Calculated properties

* SiH(CH3)3(ads) → SiH(CH3)2(ads) + CH3(ads) on F-covered Mo(110), initial F coverage 10.7 atoms nm⁻², in-plane cell area 1.12 nm²: optB88-vdW//rev-vdW-DF2 (remark: the same calculation in rev-vdW-DF2 missed its lab check on clean surfaces' barriers; the layer has a lower arrangement that the search missed; the layer rearranges into a higher form than its reference, and a lower one may exist; only an estimate, as no saddle converged) energy of the activated complex relative to the reactant in the gas phase 0.34 eV